DFT results

We ran r²SCAN on an O atom (bonded to 1 In, 1 Ga and 1 Zn; 3.09 Å from the defect) at an O vacancy with one H 2.4 Å away (charge -1; as H on metal; the missing O was bonded to 1 Ga and 2 Zn; the metals nearest to the vacant site are Zn at 1.5 Å, Ga at 1.6 Å, Zn at 1.6 Å, Zn at 3.5 Å and Ga at 3.6 Å) in low-density amorphous InGaZnO$_4$ (5.24 g/cm³) (remark: not checked against measurements; a learned potential made the glass; metals trap two of the electrons, and in HSE06 such forms are almost never as stable as charge +1; without the cell's charged background, about 0.2 eV higher per unit of positive charge; with the core hole its sign may differ) and found that its initial-state chemical shift of the O 1s binding energy from its mean in the defect-free film is -0.11 eV and its initial-state ΔBE(O 1s) vs. the same atom without the defect is -0.06 eV. We ran r²SCAN on an O atom (bonded to 3 In and 1 Zn; 3.11 Å from the defect) at an O vacancy (charge +2; the missing O was bonded to 3 In; nearest metals In at 2.5 Å, In at 2.6 Å, In at 2.6 Å, In at 3.4 Å and In at 3.4 Å) in amorphous In-Zn mixed oxide with a molar In-to-Zn ratio of 5:1 (remark: not checked against measurements; a learned potential made the glass; without the cell's charged background, about 0.2 eV higher per unit of positive charge; with the core hole its sign may differ) and found that its initial-state chemical shift of the O 1s binding energy from its mean in the defect-free film is 0.68 eV and its initial-state ΔBE(O 1s) vs. the same atom without the defect is 0.35 eV.